Formula & Space group & System & Functional & Work function Φ [eV] & expt. \\
\hline
CsCl-type LaIn(111) slab & Pm-3m & outermost layer half a plane of In, subsurface La & r2SCAN & 3.43 & - \\
CrW2Te2Se4(100) slab & Pc & outermost layer Te, subsurface Cr & r2SCAN+rVV10 & 4.70 & - \\
SnRuTe & P21/c & (100) surface, ending in Sn over Ru & r2SCAN & 4.27 & - \\
Ti4GeC3(0001) slab & P6_3/mmc & outermost layer Ge, subsurface Ti & r2SCAN & 5.56 & - \\
Nb5Se4(310) slab & I4/m & outermost layer Se, subsurface Nb, Se and Nb & r2SCAN & 3.89 & - \\
Fe2Al3(103) slab & I4/mmm & outermost layer Al, subsurface Fe & r2SCAN & 4.23 & - \\
Co3Pt5 & Cmmm & (110) surface, ending in half a plane of CoPt over CoPt and CoPt & r2SCAN & 4.78 & - \\
Rh2CoSn(001) slab & I4/mmm & outermost layer half a plane of CoSn, subsurface 2 Rh & r2SCAN & 4.38 & - \\
Sc2AsS(10-14) slab & R-3m & outermost layer Sc2AsS, subsurface Sc2AsS & r2SCAN & 3.25 & - \\
MgRu2Ga2(210) slab & P4/mbm & outermost layer Ga, subsurface Ga and Ru & r2SCAN & 4.30 & - \\
C14 Laves phase TiFe2(0001) slab & P6_3/mmc & outermost layer half a plane of Fe, subsurface Ti & r2SCAN & 3.46 & - \\
BaMg6Ag4(10-10) slab & P-6m2 & outermost layer Ba, subsurface Mg & r2SCAN & 2.33 & - \\
NiPt(100) slab & C2/m & outermost layer Pt, subsurface Ni & r2SCAN & 5.24 & - \\
Zr4C3O(201) slab & Cmmm & outermost layer Zr4C3O, subsurface Zr4C3O & r2SCAN & 2.86 & - \\
Ru2O5(001) slab & C2/c & outermost layer O, subsurface O & r2SCAN & 6.50 & - \\
CoRh4Ga3(001) slab & Pmmm & outermost layer RhGa, subsurface Rh & r2SCAN & 4.82 & - \\
CeMnGe(001) slab & P4/nmm & outermost layer Ce, subsurface Ge & r2SCAN & 2.62 & - \\
PdP3(110) slab & Im-3 & outermost layer 2 P, subsurface 2 Pd & r2SCAN & 4.94 & - \\
Rh & Fm-3m & (100) surface, ending in Rh over Rh & r2SCAN & 5.10 & work function = 5.3 eV (single crystal, (100) face, recommended from several methods) \\
Zn2GaCr3Te8(0001) slab & R-3m & outermost layer Zn, subsurface 4 Te & r2SCAN+rVV10 & 5.70 & - \\
Rh2ZnGe(111) slab & Fm-3m & outermost layer half a plane of Rh, subsurface Zn & r2SCAN & 4.52 & - \\
MnFe2AuN & P4/mmm & (101) surface, ending in FeAuN over MnFe & r2SCAN & 4.30 & - \\
Ta3GaC2(10-11) slab & P6_3/mmc & outermost layer Ga (out of GaC), subsurface Ta, Ta, C (out of GaC), Ta, C, GaC and Ta & r2SCAN & 3.91 & - \\
YPdSi(010) slab & Pmmn & outermost layer 2 Y, subsurface Pd & r2SCAN & 3.14 & - \\